First-principles data

With r²SCAN, we obtain for Y$_4$As$_3$Se (I4/mmm) a shear modulus of elasticity of 58 GPa and a modulus of elasticity in tension of 141 GPa.
Calculations on Hf$_2$GeN (P6$_3$/mmc) with r²SCAN yield a shear modulus of elasticity of 89 GPa and a modulus of elasticity in tension of 229 GPa.
With r²SCAN, we obtain for Ac2Ir3Ga5 (Ibam) a shear modulus of elasticity of 51 GPa and a modulus of elasticity in tension of 134 GPa.
With r²SCAN, we obtain for A15 V$_3$Pd (Pm$\bar{3}$n) a shear modulus of elasticity of 92 GPa and a modulus of elasticity in tension of 235 GPa.
With r²SCAN, we obtain for Ti$_6$CN$_2$ (P4$_2$/mnm) a shear modulus of elasticity of 131 GPa and a modulus of elasticity in tension of 326 GPa.
Calculations on ordered Mg$_{0.25}$Zn$_{0.75}$O (Pmn2$_1$) with r²SCAN yield a shear modulus of elasticity of 44 GPa and a modulus of elasticity in tension of 119 GPa.
Calculations on CuIn2AsTe2 (I-4m2) with r2SCAN+rVV10 yield a shear modulus of elasticity of 24 GPa and a modulus of elasticity in tension of 62 GPa.
With r²SCAN, we obtain for La$_2$Al$_2$Ge (Cmcm) a shear modulus of elasticity of 46 GPa and a modulus of elasticity in tension of 112 GPa.
Calculations on La$_2$Ir$_3$Sn$_5$ (Ibam) with r²SCAN yield a shear modulus of elasticity of 40 GPa and a modulus of elasticity in tension of 108 GPa.
With r²SCAN, we obtain for Cs$_2$PtAs$_2$ (Cmcm) a shear modulus of elasticity of 9 GPa and a modulus of elasticity in tension of 23 GPa.
With r²SCAN, we obtain for RbWCl$_6$ (C2/c) a shear modulus of elasticity of 6 GPa and a modulus of elasticity in tension of 15 GPa.
With r²SCAN, we obtain for NiCu2 (P-3m1) a shear modulus of elasticity of 73 GPa and a modulus of elasticity in tension of 194 GPa.
With r²SCAN, we obtain for Ti$_4$SnSb (P$\bar{6}$m2) a shear modulus of elasticity of 51 GPa and a modulus of elasticity in tension of 133 GPa.
Calculations on MnGa$_{35}$N$_{36}$ (Cm) with r²SCAN yield a shear modulus of elasticity of 89 GPa and a modulus of elasticity in tension of 231 GPa.
Calculations on LiAg$_7$Cr$_8$Hf$_8$S$_{32}$ (Fmm2) with r²SCAN yield a shear modulus of elasticity of 28 GPa and a modulus of elasticity in tension of 76 GPa.
Calculations on Nb$_3$AlC$_2$ (P6$_3$/mmc) with r2SCAN+rVV10 yield a shear modulus of elasticity of 151 GPa and a modulus of elasticity in tension of 367 GPa.
Calculations on PrTh3As4 (Cmmm) with r2SCAN+rVV10 yield a shear modulus of elasticity of 54 GPa and a modulus of elasticity in tension of 137 GPa.
Calculations on Rb$_8$Li$_8$Mg$_7$VO$_{16}$ (P1) with r²SCAN yield a shear modulus of elasticity of 24 GPa and a modulus of elasticity in tension of 62 GPa.
Calculations on Ni$_5$Pd$_7$ (C2/m) with r²SCAN yield a shear modulus of elasticity of 64 GPa and a modulus of elasticity in tension of 171 GPa.
With r2SCAN+rVV10, we obtain for Hf$_3$CuO (Cmcm) a shear modulus of elasticity of 85 GPa and a modulus of elasticity in tension of 219 GPa.
With r²SCAN, we obtain for LiGdCu$_2$Sb$_2$ (P3m1) a shear modulus of elasticity of 45 GPa and a modulus of elasticity in tension of 112 GPa.
With r2SCAN+U, we obtain for Cu$_2$Sc$_2$O$_5$ (Pna2$_1$) a shear modulus of elasticity of 69 GPa and a modulus of elasticity in tension of 182 GPa.
With r²SCAN, we obtain for LaIr$_2$P (P6$_2$22) a shear modulus of elasticity of 51 GPa and a modulus of elasticity in tension of 141 GPa.
With r²SCAN, we obtain for Mg$_{31}$PtC$_{48}$ (Cm) a shear modulus of elasticity of 66 GPa and a modulus of elasticity in tension of 166 GPa.
With r²SCAN, we obtain for Gd$_3$Tl$_5$ (Cmcm) a shear modulus of elasticity of 23 GPa and a modulus of elasticity in tension of 60 GPa.
Calculations on Nb3WSe8 (Cm) with r2SCAN+D4 yield a shear modulus of elasticity of 27 GPa and a modulus of elasticity in tension of 68 GPa.
With r2SCAN+U, we obtain for La2MgMoO6 (P-1) a shear modulus of elasticity of 65 GPa and a modulus of elasticity in tension of 172 GPa.
Calculations on HfAuGa (P$\bar{6}$m2) with r²SCAN yield a shear modulus of elasticity of 71 GPa and a modulus of elasticity in tension of 182 GPa.
With r²SCAN, we obtain for η-carbide Mo$_4$Ni$_2$C a shear modulus of elasticity of 134 GPa and a modulus of elasticity in tension of 348 GPa.
With r²SCAN, we obtain for La2YAs2 (P4/mbm) a shear modulus of elasticity of 37 GPa and a modulus of elasticity in tension of 94 GPa.
Calculations on Ti$_4$VO$_8$ (P1) with r2SCAN+U+rVV10 yield a shear modulus of elasticity of 77 GPa and a modulus of elasticity in tension of 189 GPa.
With r²SCAN, we obtain for Fe$_3$Co$_7$ (P4/mmm) a shear modulus of elasticity of 113 GPa and a modulus of elasticity in tension of 285 GPa.